With r²SCANh, we obtain for a neutral Mo self-interstitial (Mo$_{\mathrm{i}}$) in WMo$_{3}$S$_{6}$Te$_{2}$ (space group P-6m2) (36-atom cell) (remark: doubtful) a theoretical E$_{LUMO}$ − E$_{HOMO}$ of 0.073 eV.
With optB88-vdW, we obtain for In on the Hf site (In$_{\mathrm{Hf}}$) in HfTiTe$_{4}$ (space group P2/m) (1 in 4) a substitution energy E$_{sub}$ of 2.57 eV.
Calculations on K$_{2}$NbCl$_{2}$Br$_{4}$ (001) (space group C2/m) (11.8 Å film) with GGA-PBEsol yield a surface energy per unit area of 0.07 J/m^2.
With optPBE-vdW, we obtain for a (010) thin film of RuIrCo$_{3}$ (about 7 Å thick (on the ordered crystal's own axes), with Rh for the outermost Co) a net magnetic moment μ of 0.29 Bohr magnetons per atom.
Calculations on CoPt$_{3}$ (space group Pmmm) with SOGGA yield a D(E) averaged from about 0.4 eV below to about 0.4 eV above E$_{F}$ of 1.271 states/eV per atom, a DOS spin polarization near E$_{F}$ of -23.05 % and a highest spin magnetic moment among all atomic sites of 1.964 μ_B. In experiments on CoPt3 (Cu3Au type, Pm-3m), the ordered moment is 1.64 μB (for Co, atomically ordered).
With r²SCAN, we obtain for a (110) thin film of Ti$_{6}$C$_{5}$ (about 9 Å thick, with Hf for the outermost Ti) a WF of 2.49 eV.
With r²SCAN, we obtain for CoPt$_{3}$Ni$_{2}$ (010) (space group C2/m) (8.0 Å film) a WF of 4.61 eV.
With GGA-PBEsol, we obtain for Ag$_{2}$CdSnS$_{3}$Se (space group Cm) a G$_{VRH}$ of 15.02 GPa, a Hill-averaged Young's modulus of 41.54 GPa and a VRH Poisson's ratio of 0.383.
Calculations on YZrBi (100) (space group I4/mmm) (8.5 Å film) with mBEEF (remark: doubtful: it includes the strain energy of another functional's geometry) yield a surface energy per unit area of 1.27 J/m^2.
With GGA-PBEsol, we obtain for CsPdO$_{6}$I (space group P312) a formation enthalpy of -0.78 eV per atom.
With MACE-MPA-0 (machine-learned potential), we obtain for neutral H at an interstitial site (H$_{\mathrm{i}}$) in In$_{5}$P$_{2}$As$_{2}$Sb (space group Cm) (30-atom cell, from the pure elements) a defect formation energy of 0.91 eV.
With AM05, we obtain for HfMn$_{6}$Sn$_{6}$ (10-11) (space group P6/mmm) (4.1 Å film) (remark: doubtful: it includes the strain energy of another functional's geometry) a surface energy per unit area of 1.52 J/m^2.
With MACE-MPA-0+D3(BJ) (machine-learned potential), we obtain for Se on the S site (Se$_{\mathrm{S}}$) (site 2 of 3) in indium sulfide (In$_{2}$S$_{3}$) (space group Pbam) (1 in 24) a substitution energy E$_{sub}$ of 0.21 eV.
Calculations on F on the N site (F$_{\mathrm{N}}$) (site 2 of 2) in Zr$_{8}$Al$_{4}$CN$_{3}$ (space group P-3m1) (1 in 9) with HSE06 yield a D(E) averaged from about 0.4 eV below to about 0.4 eV above E$_{F}$ of 0.328 states/eV per atom.
Calculations on Sr$_{2}$P (110) (space group Fd-3m) (11.0 Å film) with MACE-MPA-0 (machine-learned potential) yield a surface energy per unit area of 0.57 J/m^2.
Calculations on Bi on the Sc site (Bi$_{\mathrm{Sc}}$) in NiAs-type scandium monotelluride (1 in 18) with BEEF-vdW yield a substitution energy E$_{sub}$ of 3.37 eV.